Computed values

formula	space group	theory	remark	ScN–GaN mixing energy (Fm$\bar{3}$m endmembers as reference) [meV per atom]
ScGa3N4	Pm-3m	PBE0	doubtful: it includes the strain energy of another functional's geometry	81.48
Sc3GaN4	Pm-3m	SevenNet-l3i5 (machine-learned potential)	-	13.38